compound	space group	theory	bulk modulus [GPa]
C₁₀H₁₂As₂	P1̄, no. 2	PET-OMat-S+D3(BJ) (machine-learned potential)	10